Zr₃NbC₄ (No. 166)
functional: DFT-r2SCAN
r2SCAN resistivity of a square wire of width 8 nm at 300 K, including any spin-orbit correction: 59.2 μΩ cm
Drude transport lifetime τtr at T = 300 K: 7.4 fs
ρph(77 K) from Ziman's formula (r2SCAN, with any SOC correction): 3.65 μΩ cm
r2SCAN plasma frequency: 4.24 eV
temperature coefficient of the phonon-limited resistivity at 300 K (r2SCAN, with any spin-orbit correction): 0.447 % per K
ratio of worst-direction to best-direction resistivity in r2SCAN, after any SOC correction: 1.03

anti-rutile Ti₂N
functional: DFT-r2SCAN
r2SCAN resistivity of a square wire of width 8 nm at 300 K, including any spin-orbit correction: 18.5 μΩ cm
Drude transport lifetime τtr at T = 300 K: 13.7 fs
ρph(77 K) from Ziman's formula (r2SCAN, with any SOC correction): 1.46 μΩ cm
r2SCAN plasma frequency: 3.95 eV
temperature coefficient of the phonon-limited resistivity at 300 K (r2SCAN, with any spin-orbit correction): 0.451 % per K
ratio of worst-direction to best-direction resistivity in r2SCAN, after any SOC correction: 2.90

ErNi₄As₂ (No. 136)
functional: DFT-r2SCAN
r2SCAN resistivity of a square wire of width 8 nm at 300 K, including any spin-orbit correction: 32.8 μΩ cm
electron transport relaxation time τtr at 300 K (Drude model, r2SCAN, incl. any SOC correction): 15.2 fs
ρph(77 K) from Ziman's formula (r2SCAN, with any SOC correction): 5.81 μΩ cm
unscreened plasma frequency (r2SCAN, spin-orbit corrected where applicable): 2.90 eV
temperature coefficient of the phonon-limited resistivity at 300 K (r2SCAN, with any spin-orbit correction): 0.364 % per K
resistivity anisotropy ρ_max/ρ_min: 2.30

YRhSi (No. 62)
functional: DFT-r2SCAN
r2SCAN resistivity of a square wire of width 8 nm at 300 K, including any spin-orbit correction: 48.4 μΩ cm
Drude transport lifetime τtr at T = 300 K: 10.6 fs
ρph(77 K) from Ziman's formula (r2SCAN, with any SOC correction): 8.00 μΩ cm
r2SCAN plasma frequency: 2.98 eV
temperature coefficient of the phonon-limited resistivity at 300 K (r2SCAN, with any spin-orbit correction): 0.368 % per K
ratio of worst-direction to best-direction resistivity in r2SCAN, after any SOC correction: 2.18